Formula & Space group & Theory & Result \\
\hline
TiZnAl$_6$ & P4/mmm & r2SCAN & interband ε2 (3 eV) 25; interband ε2 (5 eV) 5.9 \\
Sc$_3$Pd$_2$Zn & P4/mmm & r2SCAN & interband ε2 (0.5 eV) 60; interband ε2 (0.75 eV) 45; interband ε2 (1 eV) 25; interband ε2 (1.25 eV) 15; interband ε2 (1.5 eV) 13; interband ε2 (2 eV) 7.7 \\
TmPdIn & P$\bar{6}$2m & r2SCAN & interband ε2 (3 eV) 11; interband ε2 (5 eV) 6.7 \\
NiMnTe & F-43m & r2SCAN & interband ε2 (3 eV) 15; interband ε2 (5 eV) 8.6 \\